DFT results

| crystal | symmetry | case | method | result |
|---|---|---|---|---|
| AlB2-type hafnium diboride | - | W incorporated on the Hf sublattice, 1 in 8 | HSE06 | energy of substitution 2.93 eV |
| WMo2Ge6 | Fmmm | (001) surface, 14.0 Å film | MACE-MPA-0 (machine-learned potential) | γ_surf 1.31 J/m² |
| Nb₅Ta₇Li₄O₃₂ | P1, No. 1 | - | SevenNet-0+D3(BJ) (machine-learned potential) | formation enthalpy -2.73 eV per atom |
| Ga₄Cu₃PdY₂ | P-4m2, No. 115 | neutral vacancy on the Ga sublattice (site 3 of 3), 30-atom cell | r2SCAN-L | DOS near E_F (about ±0.4 eV) 0.496 states/eV per atom |
| Al₄Cu₁₅Ag | P4/mmm, No. 123 | Ge incorporated on the Al sublattice (site 2 of 2), 25% Ge | HISS | DOS near E_F (about ±0.4 eV) 0.215 states/eV per atom |
| HfTe₄ | P4/mcc, No. 124 | (110) face, 13.8 Å film | WC | work function 4.30 eV |
| Ge2Si3 | I-4m2 | neutral Si vacancy (site 2 of 3), 30-atom cell | r²SCAN | average displacement of first-nearest-neighbor atoms away from the defect site -0.193 Å; greatest distance moved by any host atom 0.258 Å |
| AgPt₂Mg₆ | P-3m1, No. 164 | - | PBEsol | bulk modulus K 75 GPa |